{"formula": "hexagonal Pd2Ge", "sg": "P-62m", "case": "Bi substituting for Ge (site 1 of 2), 5.56% Bi", "xc": "DFT (r2SCAN)", "DOS within ~0.4 eV of EF [states/eV per atom]": 0.213}
{"formula": "I2 O1 Th1", "sg": "No. 160", "case": "isolated sheet, 4-layer stack", "xc": "r2SCAN+D3(BJ)-ATM", "calculated minimum direct band gap [eV]": 1.906}
{"formula": "zirconium oxide (ZrO2)", "case": "(001) surface slab, roughly 8 angstroms thick", "xc": "SCAN", "calculated minimum direct band gap [eV]": 4.284}
{"formula": "L21 HfCu2Al", "case": "Au_{Cu} defect, 1/16 substitution", "xc": "DFT (r2SCAN)", "DOS within ~0.4 eV of EF [states/eV per atom]": 0.278}